Simulation summary

[transition-state theory on rev-vdW-DF2 with r2SCAN+rVV10's prefactor] lone Re ad-atom directly on AlN(10-10), with no layer in between (remark: the same calculation in r2SCAN+rVV10 missed its lab check on barriers; assumes that the spin changes freely along the path; functionals disagree on its spin): site-to-site jump frequency per path along the easiest direction at 25 °C = 100000 s⁻¹, site-to-site jump frequency per path along the easiest direction at 100 °C = 3e+06 s⁻¹, site-to-site jump frequency per path along the easiest direction at 250 °C = 1.4e+08 s⁻¹, site-to-site jump frequency per path along the easiest direction at 400 °C = 1.2e+09 s⁻¹